At the DFT-HSE06 level, monoclinic Sr$_{4}$PtI$_{4}$ [C2/m] shows a theoretical VBM–CBM gap of 0.00 eV.